DFT results

compound; symmetry; system; observed; method; result
monoclinic GaRh₆Zn₅; C2/m; -; -; r²SCAN; "rigidity modulus 89 GPa; Young's modulus E 232 GPa"
trigonal Ge₃Se₂Te; P3m1; -; -; r2SCAN+rVV10; "r2SCAN phonon thermal conductivity in the a direction at 300 K from Boltzmann transport theory 2.55 W m⁻¹ K⁻¹; b-axis lattice thermal conductivity at 300 K from the Boltzmann transport equation with r2SCAN 2.55 W m⁻¹ K⁻¹; c-axis phonon thermal conductivity κph at T = 300 K (Boltzmann transport equation, r²SCAN meta-GGA) 1.23 W m⁻¹ K⁻¹; phonon mean-free-path at a normalised accumulated thermal conductivity of 0.5 at 300 K (Peierls–Boltzmann equation, r²SCAN) 7.9 nm; average LTC at 300 K excluding isotope scattering, from r2SCAN Boltzmann transport calculations 2.14 W m⁻¹ K⁻¹; four-phonon contribution to the total scattering rate of heat-carrying phonons at 300 K (BTE, r2SCAN) 10.4 %"
hexagonal ordered AlSe₀.₇₅S₀.₂₅; P6₃mc; -; -; r2SCAN+rVV10; heat of formation -0.86 eV per atom
hexagonal Ba₂Hg₃Tl₃; P6̄m2; -; -; r²SCAN; average volume per atom 32.2 Å³ per atom
Hf2ZnN; P63/mmc; -; -; Meep, on r2SCAN+rVV10; "dense L/S contrast of the mask 99.0 %; mask's best-focus shift between two pitches 6.5 nm"
V2Cu; I4/mmm; gap: HSE06, wavelength: 365, period: 100, width: 30, height: 150; -; Meep, on r2SCAN; "extinction ratio of the wire grid at 365 nm 34.2 dB; WGP transmission T (λ = 365 nm) 67 %"
rhombohedral Ni₂PtSi₄; R3̄m; -; -; Eliashberg theory (on r2SCAN's linear response, with PBEsol's spin-orbit correction); "Sommerfeld coefficient γ (r2SCAN, SOC-corrected where applicable) 6.12 mJ/(mol K²); anisotropic Eliashberg Tc (r2SCAN, with any spin-orbit correction) 1.0 K; electron-phonon coupling parameter λel-ph 0.47; superconducting Tc within the isotropic approximation to Eliashberg theory 0.8 K; r2SCAN London penetration depth λL in the clean limit, including any SOC correction 38 nm; coherence length ξ of the defect-free superconductor from r2SCAN, with any correction for spin-orbit interaction 998 nm"
monoclinic Ca₈Ga₈O₁₉; Cm; -; -; r²SCAN; "rigidity modulus 67 GPa; Young's modulus E 174 GPa"
chalcopyrite As₂MgSn; I4̄2d; -; -; r2SCAN+rVV10; "r2SCAN phonon thermal conductivity in the a direction at 300 K from Boltzmann transport theory 12.81 W m⁻¹ K⁻¹; b-axis lattice thermal conductivity at 300 K from the Boltzmann transport equation with r2SCAN 12.81 W m⁻¹ K⁻¹; c-axis phonon thermal conductivity κph at T = 300 K (Boltzmann transport equation, r²SCAN meta-GGA) 13.36 W m⁻¹ K⁻¹; phonon mean-free-path at a normalised accumulated thermal conductivity of 0.5 at 300 K (Peierls–Boltzmann equation, r²SCAN) 271.6 nm; average LTC at 300 K excluding isotope scattering, from r2SCAN Boltzmann transport calculations 13.25 W m⁻¹ K⁻¹; four-phonon contribution to the total scattering rate of heat-carrying phonons at 300 K (BTE, r2SCAN) 11.0 %"
orthorhombic ordered MgGe₀.₅Si₀.₅N₂; Pmn2₁; -; -; strained cells' stresses (r2SCAN); P-wave modulus M as provided to AMSET 301 GPa
orthorhombic AsLiSr(102); Pnma; -; -; r²SCAN; surface energy 0.76 J/m2
hexagonal Al₃Ca₂Rh(101̄2); P6₃/mmc; -; -; r²SCAN; surface energy 1.17 J/m2
hexagonal BaCuP; P6₃/mmc; -; -; r²SCAN; "D_calc 5.50 g/cm^3; signed distance to the hull of all other phases (positive above) -60 meV atom⁻¹; cohesive energy Ec 3.99 eV per atom; electronic density of states at the Fermi level N(EF) 0.11 per eV per atom"
chalcopyrite In₀.₅Ga₀.₅P; -; -; -; r2SCAN+rVV10; bulk elastic modulus 80 GPa
Zn3(AsO4)2; P21/c; (011) surface; -; r²SCAN; ionization energy 7.82 eV
wollastonite-type calcium metagermanate; -; -; density = 3.75 g/cm³ (wollastonite type); HSE06; "theoretical minimum direct energy gap 5.56 eV; D_calc 3.66 g/cm^3; signed distance to the hull of all other phases (positive above) -14 meV atom⁻¹"